First-principles data

PBE0-D3(BJ)//ωB97X-D3(BJ) run on abstraction reaction Ga(C2H5)3 + Cl → Ga(CH3CH)(C2H5)2 + HCl in the gas phase finished: reaction enthalpy at 298 K = -45.1 kJ/mol
rev-vdW-DF2 run on CH3OH adsorbed on Cl-precovered Ru(0001) with 5.9 Cl atoms per nm², 1.02 nm² of surface per periodic cell finished: shortest bond from adsorbate O to surface Ru = 2.21 Å, longest C-H bond length within the adsorbate = 1.10 Å, C-O bond length within the adsorbate = 1.45 Å, O-H bond length within the adsorbate = 0.98 Å
DD-r2SCAN run on alpha-quartz SiO2, substitutional Sn on the Si site paired with a Na interstitial defect, minimum-energy configuration at every charge state (remark: depends on the cell's size; not checked against measurements) finished: pressure coefficient of the transition level's height above the valence band (+1/0) = 105 meV/GPa, pressure coefficient of the transition level's depth below the conduction band (+1/0) = 24 meV/GPa
r2SCAN ΔSCF on HSE06 geometries run on a-SiO2/a-InGaZnO4 stack, O atom (bonded to 1 W at 1.81 Å, 1 Ga at 1.91 Å and 1 In at 2.34 Å; bonded to the added W; 6.3 Å into the amorphous InGaZnO4 from the other interface) at W on Ga's site with added H (charge +4; 6.8 Å into the amorphous InGaZnO4 from the interface) in a stack (remark: atoms' shifts narrowly missed their lab check; one small model of the interface; includes a wider rearrangement of the stack; an unsure alignment) finished: core-level O 1s binding-energy shift (relative to the mean line inside the amorphous InGaZnO4 without the defect) = 2.11 eV
r2SCAN run on amorphous InGaO_x (In/Ga = 1/1), O atom (bonded to 3 In and 1 Ga; to 1 In and 2 Ga without the defect; 2.32 Å from the defect) at an O vacancy (charge +2; the missing O was bonded to 1 In and 2 Ga; nearest metals Ga at 2.1 Å, In at 2.3 Å, Ga at 2.4 Å, Ga at 3.0 Å and In at 3.5 Å) (remark: not checked against measurements; a learned potential made the glass; without the cell's charged background, about 0.2 eV higher per unit of positive charge; with the core hole its sign may differ) finished: initial-state O 1s binding-energy shift (relative to its element's mean in the defect-free film) = 0.11 eV, initial-state O 1s binding-energy shift (relative to the same atom without the defect) = 0.32 eV
ωB97M-V/SMD//B3LYP-D4 run on attack by H2O2, with retention of its O–O bond, that ruptures the Zr–O bond of a Zr(OH)F2-OZr(OH)3 cluster representing ZrO2 in aqueous medium, 1 M etchant, 3 more waters treated explicitly, bond from the metal to the incoming group forms first (remark: this method missed its lab check; includes the metal's uptake of water; the metal may hold too few waters; forms with a further bridge, which can be much lower, were left out) finished: Gibbs energy of the reactant complex relative to the separated reactants (25 °C) = -80.8 kJ/mol, Gibbs energy of the first transition state relative to the separated reactants (Zr-O forms, 25 °C) = -63.7 kJ/mol, Gibbs energy of the first intermediate relative to the separated reactants (with the bond whole and a new group other than water on the metal, 25 °C) = -91.4 kJ/mol, Gibbs energy of the second intermediate relative to the separated reactants (with the bond whole and a new group other than water on the metal, 25 °C) = -112.0 kJ/mol, Gibbs energy of the third transition state relative to the separated reactants (2 H transfers, 25 °C) = -56.9 kJ/mol, Gibbs energy of the third intermediate relative to the separated reactants (with the bond whole and a new group other than water on the metal, 25 °C) = -127.4 kJ/mol
rev-vdW-DF2//r2SCAN+rVV10 run on unpassivated CoO(100) surface, reaction CoCl2(py)* + pyridine(g) → CoCl2(py)2* (py = pyridine) at a top Co atom (originally bonded to 5 O), simulation cell with a 1.42 nm² cross-section parallel to the surface (remark: not checked against measurements; a state may be metastable; its electronic state is in doubt) finished: reaction energy of the ligand's uptake = -0.51 eV
r2SCAN+rVV10//rev-vdW-DF2 run on HCOOH* → CHOH* + O* on Ir(211) already carrying 1.8 × 10¹⁴ CH2CHCH2/cm², 1.09 nm² of surface per periodic cell (remark: the same calculation in rev-vdW-DF2 missed its lab check on clean surfaces' barriers; any barrier to entering the layer is left out) finished: energy of the transition state relative to the gas-phase reactant = -0.53 eV
r2SCAN run on rearranged form of amorphous Al2O3 with F, recoil ejection of AlF from the surface, kick along the outward normal to the group AlF as a whole, which has 3 Al-O bonds to the surface and whose Al lies 1.40 Å below the highest atom, 1.11 nm² cell at 0 K (remark: a learned potential made the glass) finished: mean length of its Al-O bonds to the surface (before the kick) = 1.79 Å, Al-F bond length within the group (before the kick) = 1.65 Å, total Bader charge of the group (before the kick) = 1.63 e, Bader charge of the kicked Al (before the kick) = 2.48 e, mean Bader charge of the O bonded to it (before the kick) = -1.64 e
r2SCAN run on Ti5Si3 (P63/mcm, hexagonal), substitutional Os on the Si site, element-rich limits at μ_i = μ_i(pure element) or where a vacancy formation energy reaches zero, other compounds neglected (remark: not checked against measurements) finished: solution energy (Ti-rich, Os from bulk Os) = -0.36 eV, solution energy (Si-rich, Os from bulk Os) = 1.81 eV
PBEsol run on S at the coincidence interface of Cu(111) with Mo(110), one solute atom per 1.11 nm², matched at 10:8 surface cells, rotated by 5.3°, Mo strained by 0.3% and -1.7% (remark: not checked against measurements; an idealized interface, with no sites tried inside the Mo) finished: segregation energy from a substitutional site in bulk Cu (negative if bound) (most stable site) = -0.70 eV
PW6B95-D3(BJ)//ωB97X-D3(BJ) run on the gas-phase protolysis Rh(MeCp)(chd) + CH3OH → Rh(CH3O)(chd) + MeCpH, MeCpH: 1-methylcyclopentadiene, chd: 1,3-cyclohexadiene (remark: the same calculation in ωB97M-V missed its lab check on activation energies; the saddle lies below the separated products) finished: activation enthalpy at 298 K (from separated reactants, singlet path) = 138.1 kJ/mol